## Zn$_2$NiO$_3$ in P$\bar{3}$m1
rigid-ion Morse (force field) results
atomic volume: 9 Å³/atom